Simulation summary

formula  system  functional  remark  mean length of the stretching bonds [Å]  Cartesian force constant between the bond's two atoms (along the bond) [eV/Å²]
low-cristobalite SiO₂(101) (single-silanol coverage: 4.9 nm⁻²)  band of the Si-O stretch of OH bonded to Si (2 modes per cell) at the reacting site after the step O-HfCl3* + NH3 → O-HfCl2(NH2)* + HCl (earlier: HfCl4 binds at O-H and loses Cl as HCl), computational cell 1.6 nm² in area  r²SCAN+rVV10  the product may have lower forms  1.612  29.0